Calculated properties

Crystal; Space group; Case; Theory; Change in total cell magnetization due to one vacancy [Bohr magnetons]
Tl₂TiO₃; Pnma, orthorhombic; neutral vacant O site; r²SCAN+rVV10; 0.00